Simulation summary

* (100)-oriented Hf2TiCrN4 surface (No. 119), 10.9 Å film: WC density of states within about 0.2 eV of the Fermi level 0.371 states/eV per atom, spin polarisation near the Fermi level 14.38 %, largest spin moment on one atom 3.365 μB
* (11-20)-oriented CeGa2 surface (No. 191), 6.3 Å film: DFT-HSE06 net moment 0.45 μB per atom